Computed values

At the DFT-r2SCAN level, the Sr-Ca-Pd-Ga compound SrCaPd2Ga (space group P2, monoclinic) (2 + 2 superlattice) shows a calculated band gap of 0.0 eV. According to DFT-PBEsol, the Mo-Co-Ir compound MoCoIr2 (space group P4/mmm, tetragonal) has an elastic Debye temperature of 472.1 K.